- triclinic Rb$_4$SnO$_4$ in P$\bar{1}$, No. 2: r2SCAN (remark: without LO-TO splitting) highest zone-center phonon 635 cm⁻¹